Simulation summary

When monoclinic MnCl4 (space group No. 15) is calculated with r²SCAN, the highest spin moment of any atom is 2.827 Bohr magnetons. When tetragonal Sc5RuAu4 (space group No. 123) is calculated with GGA-PBEsol, the volume per atom is 18.3 Å³/atom. When hexagonal Al3AsSb2 (space group No. 186) is calculated with PET-MAD-S 1.6 (machine-learned potential), the shear modulus (VRH average) is 30.61 GPa, the E_VRH is 77.73 GPa, the C11 is 98.81 GPa, the C12 is 38.19 GPa, the C13 is 27.94 GPa and the C33 is 120.6 GPa. We ran r²SCAN on cubic CaHfIrGa (space group No. 216) (remark: doubtful) and found that its CBM effective mass is 0.73 m₀. We ran GGA-PBEsol on monoclinic Sr2Ca2Mg2P2BiSb (space group No. 8) and found that its mh* (harmonic average over directions) is 0.352 m₀ and its ΔH_mix relative to SrCaMgPSb (Cmc21) and SrCaMgPBi (Cmc21) is 0.777 meV per atom. We ran BLYP on a (110)-oriented cubic TiVWMn surface (space group No. 216) (10.6 Å thick film) and found that its DOS within ~0.2 eV of EF is 1.210 states/eV per atom. We ran GGA-PBEsol on Y3Sb2S (space group P-3m1) and found that its bulk modulus K is 74 GPa. We ran r²SCAN on the (100) surface of AgIBr2 (space group C2/m) (11.0 Å film) and found that its average nearest-neighbor distance ⟨dNN⟩ is 2.751 Å, its film thickness (nucleus to nucleus) is 9.916 Å and its shortest interatomic distance d_min is 2.715 Å.